Task: estimate the r2SCAN result for Li12Ca2La2Te3 (P4/nmm).
Answer: magnetization M 0.0 Bohr magnetons per atom